First-principles data

* (110) tetragonal Ba2SrMg surface (P4/mmm), 15.3 Å film: MS0 (remark: doubtful: the differences between the cells may be largely numerical noise or rounding) E_vac − EF 2.48 eV
* (010) monoclinic Hf3Ti2TaN6 surface (C2/m), 9.3 Å film: DFT (PBEsol) electronic density of states near the Fermi level (within about 0.2 eV) 0.438 states/eV per atom
* (001) orthorhombic BaAu2SiSe4 surface (I222), 4.1 Å film: r2SCAN meta-GGA EA 3.21 eV
* rhombohedral Nb2Cr3Al (R-3m), Sn_Al defect, 1 in 4: r2SCAN+rVV10 electronic density of states near the Fermi level (within about 0.4 eV) 0.597 states/eV per atom